First-principles data

With LDA, we obtain for BaCa2Ga4 (Immm) a density of states within about 0.2 eV of the Fermi level of 0.793 states/eV per atom. Calculations on HfVIr6 (Fm-3m) with GGA-PBEsol yield a density of states within about 0.2 eV of the Fermi level of 0.534 states/eV per atom. Calculations on PbCuO2 (Cmmm) with LDA+U yield a density of states within about 0.2 eV of the Fermi level of 0.370 states/eV per atom. Calculations on tetragonal MnFe2Pt2Ni5 (P4mm) (ε_[001] = -3.6%, uniaxial) with AM05 yield a density of states within about 0.2 eV of the Fermi level of 1.314 states/eV per atom, a spin polarisation near the Fermi level of -36.80 % and a largest spin moment on one atom of 3.250 μB. Calculations on tetragonal Mg4CuGa (I422) ((110)-plane biaxial strain: +2.4%) with WC yield a density of states within about 0.2 eV of the Fermi level of 0.352 states/eV per atom. Calculations on CdSn2Se3 (I4/mmm) with SCAN yield a density of states within about 0.2 eV of the Fermi level of 0.060 states/eV per atom. Calculations on CaTl2Bi2 (P63/mmc) with r2SCAN-L yield a density of states within about 0.2 eV of the Fermi level of 0.260 states/eV per atom. With GGA-PBEsol, we obtain for Cd4SSe2Te (P4/mmm) (at 4.5 GPa) a density of states within about 0.2 eV of the Fermi level of 0.185 states/eV per atom. With GGA-PBEsol, we obtain for Hg3Cu7 (C2/m) (-1.5% uniaxial strain along [001]) a density of states within about 0.2 eV of the Fermi level of 0.275 states/eV per atom and a uniaxial stress, positive in tension of -2.244 GPa. Calculations on trigonal Hf2RhCu3Al2 (P3m1) with r2SCAN+rVV10 yield a density of states within about 0.2 eV of the Fermi level of 0.456 states/eV per atom. With vdW-DF-cx, we obtain for orthorhombic Ca2HfNb3Ir4 (C222) a density of states within about 0.2 eV of the Fermi level of 0.395 states/eV per atom. With LDA, we obtain for tetragonal Ni2AuZn (P4/mmm) (P = 7.5 GPa) a density of states within about 0.2 eV of the Fermi level of 0.996 states/eV per atom, a mean Fermi velocity of 2.716 10⁵ m/s, a spin polarisation near the Fermi level of -22.81 % and a largest spin moment on one atom of 0.169 μB.